DFT results

Task: estimate the SevenNet-l3i5 (machine-learned potential) result for Tl₂PdF₃Br (space group No. 38) (remark: without LO-TO splitting).
Answer: highest optical phonon frequency at Γ 435 cm^-1

Q: What does MACE-MPA-0 (machine-learned potential) give for Co₄Cu₃Pd (space group No. 187) (remark: without LO-TO splitting)?
A: The highest optical phonon frequency at Γ is 266 cm^-1.

Task: estimate the PET-OMAD-S (machine-learned potential) result for ZrSi₃CGe₃ (space group No. 156) (remark: without LO-TO splitting).
Answer: highest optical phonon frequency at Γ 703 cm^-1

Q: What does PET-OMat-S (machine-learned potential) give for Ni₆In₂SnSb (space group No. 25) (remark: without LO-TO splitting)?
A: The highest optical phonon frequency at Γ is 291 cm^-1.

Q: What does DFT-LDA give for ScSeS (space group P-1) (remark: without LO-TO splitting)?
A: The highest optical phonon frequency at Γ is 327 cm^-1.

Q: What does DFT (PBEsol) give for La₃Ru₂Si₃ (space group No. 12) (remark: without LO-TO splitting)?
A: The highest optical phonon frequency at Γ is 420 cm^-1.

Q: What does MACE-MPA-0 (machine-learned potential) give for MgFe₂B₂ (space group No. 139) (remark: not the ground state; without LO-TO splitting)?
A: The highest optical phonon frequency at Γ is 384 cm^-1.

Task: estimate the MACE-MPA-0 (machine-learned potential) result for Sr₃In₂O₆ (space group No. 139) (remark: without LO-TO splitting).
Answer: highest optical phonon frequency at Γ 576 cm^-1